Simulation summary

PET-OMat-S (machine-learned potential) predicts that a neutral vacant S site (Va_S) in a sheet of TaS2 (in the tantalum-rich limit, using a cell of 36 atoms) has a formation energy of 0.64 eV.
LDA gives a neutral H interstitial (H_i) in hcp Cu (relative to the pure elements, supercell of 36 atoms) (remark: doubtful: it includes the strain energy of another functional's geometry) a formation energy of -0.11 eV.
PET-OMat-S (machine-learned potential) predicts that a neutral vacant Ni site (Va_Ni) (next to 2 Fe, 8 Ni and 2 Os) in Ni6FeOs [C2/m] (relative to the pure elements, supercell of 32 atoms) has a formation energy of 1.55 eV.
PBEsol predicts that a neutral Ti vacancy (site 2 of 3) in Ti3NbAl2C2 [P3m1] (32-atom cell, from the pure elements) has a formation energy of 5.98 eV.
r2SCAN+rVV10 gives a neutral H interstitial (H_i) in ordered GaP0.5As0.5 [Cm] (biaxial ε∥ = -0.75% in (11-20) ({110} in cubic indices), 36 atoms/cell, μi from the pure elements) (remark: doubtful: it includes the strain energy of another functional's geometry) a formation energy of 2.01 eV.
PBEsol predicts that a neutral vacant Fe site (Va_Fe) in CoFeB [Ima2] (24-atom supercell at +1.5% (001) epitaxial strain ({100} in tetragonal indexing), pure-element chemical potentials) has a formation energy of 2.30 eV.
r²SCAN predicts that a neutral Ge vacancy in Si4C3Ge [P-4m2] (32-atom cell, from the pure elements) (remark: doubtful: it includes the strain energy of another functional's geometry) has a formation energy of -2.58 eV.
PET-OMat-S (machine-learned potential) predicts that a neutral vacant C site (Va_C) in AlZr2C MAX phase [P6_3/mmc] (relative to the pure elements, supercell of 32 atoms) has a formation energy of 2.92 eV.
PBE+D3(BJ) gives a neutral vacant S site (Va_S) in WNbS2Se2 [P-6m2] (relative to the pure elements, supercell of 24 atoms) a formation energy of 3.95 eV.
SCAN predicts that neutral antisite P on the B sublattice (P_B) in AlB2P3 [Cmc2_1] (relative to the pure elements, supercell of 72 atoms) (remark: doubtful: it includes the strain energy of another functional's geometry) has a formation energy of 3.08 eV.
r²SCAN predicts that the neutral In self-interstitial (In_i) in Cu7InO4 [C2/m] (relative to the pure elements, supercell of 36 atoms) has a formation energy of 1.19 eV.
rev-vdW-DF2 gives a neutral vacant S site (Va_S) (next to 2 Pt and 1 Sn) in PtSnS4 [P2/m] (biaxial strain: -2.25%, strain plane: (001) ({10-10} in the hexagonal basis), cell size: 24 atoms, reference: pure elements) a formation energy of 2.04 eV.